Computed values

hydrogen-passivated Si0.5Ge0.5(100)-2×1 surface with a single H bonded to every dimer atom, etch step (*Ge)(*Si)(*SiH)GeH + Cl2(g) → (*Ge)(*SiH)GeHCl + *SiCl (Cl2 breaking the Ge-Si back bond), at the Ge that starts bonded to H at 1.54, Si at 2.40, Si at 2.46 and Ge at 2.44 Å, whose 2.40 Å bond breaks, 1.22 nm² cell
functional: rev-vdW-DF2//r2SCAN+rVV10
remark: not checked against measurements; one random arrangement of the alloy
E_rxn (product minus isolated reactants): -1.89 eV